Computed values

## cubic BAs in F-43m, no. 216
HSE06, with r2SCAN's spin-orbit correction results
calculated band-gap energy (Eg) in the PV cell: 1.76 eV
experimental value: band gap 1.81 eV (cubic)